Calculated properties

Crystal & Symmetry & Method & Volume [Å³/atom] \\
\hline
GaAlP2 & P3m1 & PBE+D3(BJ) & 20.3 \\